Simulation summary

r²SCAN+rVV10 with HSE06 band edges gives tetragonal CuInS₂(101) with a X₁-La₂SiO₅(100) overlayer a valence band offset (film relative to the substrate) of -1.52 eV and a conduction band offset (film relative to the substrate) of 3.53 eV. r²SCAN+rVV10 with HSE06 band edges predicts that cubic AlAs(110) with an orthorhombic ThSe₂(100) overlayer has a valence band offset (film relative to the substrate) of -0.0925 eV and a conduction band offset (film relative to the substrate) of -1.02 eV. r²SCAN+rVV10 with HSE06 band edges gives R-3c CaCO3(21-34) on I-42d CuGaS2(110) a valence band offset (film relative to the substrate) of -2.87 eV and a conduction band offset (film relative to the substrate) of 2.08 eV. r²SCAN+rVV10 with HSE06 band edges predicts that trigonal ThCu₂P₂(0001) with an orthorhombic LaAsTe(100) overlayer has a valence band offset (film relative to the substrate) of 0.374 eV and a conduction band offset (film relative to the substrate) of 0.480 eV. r²SCAN+rVV10 with HSE06 band edges gives monoclinic Li₃TaO₄(001) with a rhombohedral Tl₂O(0001) overlayer a valence band offset (film relative to the substrate) of 2.33 eV and a conduction band offset (film relative to the substrate) of -2.87 eV. r²SCAN+rVV10 with HSE06 band edges predicts that Pnma MgB4(101) on F-43m InP(110), fit 3 has a valence band offset (film relative to the substrate) of 1.37 eV and a conduction band offset (film relative to the substrate) of 0.663 eV. r²SCAN+rVV10 with HSE06 band edges predicts that Cmc21 Ca3Ti2O7(110) on P63mc ZnO(10-10), fit 2 has a valence band offset (film relative to the substrate) of -0.880 eV and a conduction band offset (film relative to the substrate) of 0.631 eV. r²SCAN+rVV10 with HSE06 band edges gives orthorhombic SiSe₂(100) with a ferroelectric orthorhombic HfO₂(210) overlayer a valence band offset (film relative to the substrate) of -1.16 eV and a conduction band offset (film relative to the substrate) of 2.22 eV.